Calculated properties

MoWS2Se2 [Cm], uniaxially strained by +0.8% along [010]
functional: PBE+D3(BJ)
frequency of the lowest Γ-point optical mode (negative values denote imaginary frequencies): 115.0 cm⁻¹
mean high-frequency relative permittivity: 13.21
directionally averaged long-wavelength refractive index: 3.634

ZnAg [Pm-3m], constrained to the MnZn lattice
functional: r2SCAN
density of states within about 0.2 eV of the Fermi energy: 0.223 states/eV per atom
⟨v_F⟩: 14.95 10⁵ m/s

Si2CGe [P3m1], -3.6% uniaxial strain along [0001], other dimensions held
functional: PET-OMat-S (machine-learned potential)
remark: without LO-TO splitting
ω_max(Γ): 762 cm⁻¹

1T'-TaTe2 [C2/m]
functional: r2SCAN
density of states within about 0.2 eV of the Fermi energy: 0.329 states/eV per atom

L12 Nb3Si
functional: PBE
remark: without LO-TO splitting
ω_max(Γ): 280 cm⁻¹

ordered Sn0.125Ge0.875 [R3m], biaxial ε_∥ = +1.5%, (0001) plane
functional: MACE-MPA-0 (machine-learned potential)
mean atomic volume: 25 A^3/atom

SnGe [Pmma], +2.25% shear strain between [100] and [010]
functional: PBE
average nearest-neighbor distance: 2.636 Å
shortest Sn–neighbor distance in the first coordination shell: 2.692 Å
distance from Sn to its farthest first-shell neighbor: 2.825 Å

Sn2TiS2Se4 [P3m1]
functional: rev-vdW-DF2
calculated electronic band gap: 0.0 eV

Au3Pd [C2/m], biaxial ε_∥ = +1.6%, (100) plane
functional: PBE
distance from Pd to its farthest first-shell neighbor: 3.013 Å
ε_zz (z normal to the (100) plane): -1.816 %

MgZnGe2O6 [R3]
functional: r2SCAN
direction-averaged hole mass m_h (harmonic mean): 2.279 m0
Voigt–Reuss–Hill shear modulus: 88.56 GPa
Young's modulus (Voigt–Reuss–Hill average): 229.8 GPa
C11: 380.8 GPa
C12: 155.4 GPa

ordered Sn0.5Si2.5N4 [R-3m]
functional: PET-OMat-S (machine-learned potential)
frequency of the lowest Γ-point optical mode (negative values denote imaginary frequencies): 176.5 cm⁻¹

BiBa4As [Cmcm], biaxial ε_∥ = +1.5%, (100) plane
functional: PBE
calculated electronic band gap: 0.0 eV

chromium disulfide [Fd-3m], moments aligned ferromagnetically
functional: PBE
calculated electronic band gap: 0.0 eV

AlInS3 [R3c], biaxial ε_∥ = -1%, (0001) plane
functional: PBEsol
m_e*: 0.15 m0

ReMo2TiTe8 [P-6m2], external pressure of 3 GPa
functional: rev-vdW-DF2
relative volume change: -6.746 %

cristobalite-type germanium dioxide [P4_12_12], biaxial ε_∥ = -0.8%, (110) plane
functional: PBEsol
ε_zz (z normal to the (110) plane): 0.464 %

ordered InAs0.75P0.25 [P-43m], biaxial ε_∥ = +2.4%, (001) plane
functional: r2SCAN
mean atomic volume: 28 A^3/atom

In5AlN4P2 [Cm]
functional: PBE
mean atomic volume: 18 A^3/atom

Mg3Se2S [Imm2]
functional: PET-OMAD-S (machine-learned potential)
mean atomic volume: 25 A^3/atom

Sn8AuNi [C222], biaxial ε_∥ = +3%, (001) plane
functional: PBEsol
calculated electronic band gap: 0.0 eV

Cu2HOI [Pnma]
functional: PBE+D4
remark: doubtful: it includes the strain energy of another functional's geometry
formation energy from the elements: -0.4 eV/atom

SnTiSrBaO6 [I-4]
functional: PBEsol
D_calc: 6.233 g/cm3
average nearest-neighbor distance: 2.128 Å
lattice parameter a: 5.676 Å
c-axis lattice parameter: 8.063 Å
average distance from the Sn site to its 6 nearest neighbors: 2.065 Å

LiPdCu [Imma], on the lattice of LiAuCu
functional: PBE
average nearest-neighbor distance: 2.672 Å
average distance from the Pd site to its 12 nearest neighbors: 2.817 Å

rock-salt yttrium monoselenide, external pressure of 1 GPa
functional: vdW-DF-cx
density of states within about 0.2 eV of the Fermi energy: 0.486 states/eV per atom
⟨v_F⟩: 8.692 10⁵ m/s